Simulation summary

| Compound | Space group | Case | Functional | Remark | Result |
|---|---|---|---|---|---|
| KPF$_{6}$ | R$\bar{3}$ | - | DFT-LDA | - | theoretical maximum bandgap in the neighbourhood of the Fermi energy 7.266 eV; theoretical E$_{gap}$ (HOMO-LUMO) 7.266 eV |
| Ag7Al | I4/mmm | (100) surface, 8.1 Å film | DFT-LDA | - | work function 4.5 eV |
| LaTaGe(100) surface | P4/nmm | 4.0 Å thick layer | optB88-vdW | - | work function 2.6 eV |
| CaMg$_{2}$Cu$_{4}$ | - | (100) film, ~8 Å thick, indexed on the ordered crystal's axes, outermost Cu replaced by Ag | DFT (PBEsol) | - | avg. NN distance r$_{NN}$ 2.684 angstrom; thickness excluding van der Waals radii 6.427 angstrom; distance from a substituent to the closest unsubstituted atom of the slab 2.680 angstrom |
| BaSc2HfO6 | Pmc21 | F substituting for O (site 3 of 4), 4.17% F | r2SCAN meta-GGA | - | unit-cell edge length a 8.252 angstrom; b 5.413 angstrom; c 5.688 angstrom; average distance from the dopant site to its 2 nearest neighbors 2.332 angstrom; change in average atomic volume 0.700 % |
| Ca$_{2}$RhPdSn$_{4}$ | Amm2 | neutral Ca-on-Rh antisite defect, 32-atom cell, chemical potentials of the pure elements | SevenNet-0 (machine-learned potential) | doubtful: it relaxed to a cell whose proportions differ from the given one's by over 8% | formation energy E$_{f}$ 1.4 eV |
| ZrTiPt$_{2}$Si$_{2}$ | P$\bar{4}$m2 | Ge-for-Si substitution (site 2 of 2), 1 out of 8 | PBEsol+DMFT | - | largest screened d-shell local moment in the paramagnetic phase 0.055 μB; largest equal-time local magnetic moment of any d shell 1.567 μB |
| Hf5Ti3C2N4 | P1 | - | r2SCAN meta-GGA | doubtful | mixing energy relative to Hf$_{4}$CN$_{2}$ and Ti$_{4}$CN$_{2}$ in the P1 structure 35.87 meV/atom |
| Rb4KH5 | R-3m | (11-20) surface, 6.2 Å film | r2SCAN meta-GGA | - | CBM depth below vacuum 0.7 eV |
| MgCd$_{2}$ZnTe$_{4}$ | P$\bar{4}$2m | - | DFT-LDA | - | volume per atom 32 Å³ per atom |
| ScHfIrCo | F$\bar{4}$3m | neutral He interstitial, 32-atom cell, chemical potentials of the pure elements | DFT (PBEsol) | - | formation energy E$_{f}$ 3.6 eV |
| Ce$_{2}$Fe$_{12}$Co$_{5}$ | R$\bar{3}$m | neutral Ce-on-Co antisite defect (10-fold site), 38-atom cell, chemical potentials of the pure elements | r2SCAN meta-GGA | doubtful | formation energy E$_{f}$ 2.4 eV |
| TiAgIn(100) surface | C2/m | 14.3 Å thick layer | PBEsol+DMFT | - | largest screened d-shell local moment in the paramagnetic phase 0.846 μB; largest equal-time local magnetic moment of any d shell 1.820 μB; ratio of the quasiparticle effective mass to the band mass 1.694 |
| Cu2GeSe3 | Cmc21 | I substituting for Se (next to 3 Cu and 1 Ge), 1 in 18 | r2SCAN meta-GGA | - | unit-cell edge length a 11.79 angstrom; b 6.823 angstrom; c 6.583 angstrom; average distance from the dopant site to its 4 nearest neighbors 2.709 angstrom; change in average atomic volume 2.281 % |
| Ru$_{2}$NiAg | Cmmm | In-for-Ag substitution, 1 out of 9 | HSE06 hybrid DFT | - | mean density of states in a window of roughly ±0.4 eV centred on E$_{F}$ 0.803 states/eV per atom |
| Ag$_{2}$CuSnS$_{4}$ | I$\bar{4}$ | - | HSE12 | - | mean density of states in a window of roughly ±0.4 eV centred on E$_{F}$ 0.473 states/eV per atom |
| NpSi$_{2}$ | C2/c | Zr-for-Np substitution, 1 out of 8 | DFT (PBEsol) | - | unit-cell edge length a 5.455 angstrom; b 5.448 angstrom; c 7.522 angstrom; average distance from the dopant site to its 12 nearest neighbors 2.975 angstrom; change in average atomic volume -1.117 % |
| Fe2O3 | R-3c | Br substituting for O, 1 in 24 | HISS | doubtful: the cells may be in different spin or electronic states, so their differences needn't come from the stated change | total spin moment per cell 55 μB |
| La$_{8}$AgGa$_{2}$(100) surface | C2/m | 18.1 Å thick layer | mBEEF | - | mean density of states in a window of roughly ±0.2 eV centred on E$_{F}$ 1.168 states/eV per atom |
| Sc$_{6}$BSe$_{5}$ | C2/m | P-for-Se substitution (site 3 of 3), 1 out of 15 | HSE06 hybrid DFT | - | mean density of states in a window of roughly ±0.4 eV centred on E$_{F}$ 0.329 states/eV per atom |
| zinc-blende GeC | F-43m | - | GFN1-xTB (tight binding) | - | G$_{H}$ 108.5 GPa; aggregate Young's modulus Y (VRH) 265.1 GPa; mixing enthalpy (reference states: C and Ge, both in space group Fd$\bar{3}$m) 1050 meV/atom; Poisson's ratio (Voigt–Reuss–Hill average) 0.222; polycrystalline longitudinal sound velocity 7.323 km/s; isotropic aggregate V$_{S}$ 4.379 km/s |
| Sc$_{5}$SiTe$_{5}$ | P$\bar{1}$ | Se-for-Te substitution (site 3 of 3), 1 out of 15 | SCAN+rVV10 | - | mean density of states in a window of roughly ±0.4 eV centred on E$_{F}$ 0.297 states/eV per atom |
| ordered Sn$_{0.5}$Ge$_{6.5}$C | Cm | - | rev-vdW-DF2 | - | mean density of states in a window of roughly ±0.4 eV centred on E$_{F}$ 0.117 states/eV per atom |
| LaAu$_{2}$In(11$\bar{2}$0) surface | P6$_{3}$/mmc | 12.0 Å thick layer | DFT (PBEsol) | - | mean density of states in a window of roughly ±0.2 eV centred on E$_{F}$ 0.660 states/eV per atom |
| SrLaAgSe$_{3}$(100) surface | P2$_{1}$/m | 7.6 Å thick layer | HSE06 hybrid DFT | - | CBM depth below vacuum 3.3 eV |
| Ag$_{8}$As(100) surface | I4/mmm | 17.3 Å thick layer | r2SCAN meta-GGA | - | avg. NN distance r$_{NN}$ 2.825 angstrom; vertical distance between the film's topmost and bottommost nuclei 15.87 angstrom; minimum atomic pair distance r$_{min}$ 2.692 angstrom |
| Hf$_{4}$CuGa | P4/mcc | neutral vacancy on the Hf sublattice, supercell of 24 atoms | r2SCAN meta-GGA | - | mean density of states in a window of roughly ±0.4 eV centred on E$_{F}$ 0.924 states/eV per atom |
| Mo$_{4}$AlS$_{8}$(001) surface | I$\bar{4}$m2 | 4.8 Å thick layer | r2SCAN meta-GGA | - | theoretical bandgap 0.3 eV |
| BaAg$_{6}$P$_{2}$ | P4/mmm | La-for-Ba substitution, 1 out of 4 | r2SCAN meta-GGA | - | mean density of states in a window of roughly ±0.4 eV centred on E$_{F}$ 0.302 states/eV per atom |
| LiNi$_{2}$Si | - | (110) film, around 10 Å in thickness | HSE06 hybrid DFT | - | mean density of states in a window of roughly ±0.2 eV centred on E$_{F}$ 0.411 states/eV per atom |
| LiFeAl2O6 | C2/m | Ru substituting for Fe, 1 in 5 | r2SCAN+rVV10 | not the ground state | substitution energy 1.0 eV |
| Ca3Mg3In2Ga | P-62m | (10-10) surface, 20.6 Å film | HSE12 | - | work function 3.1 eV |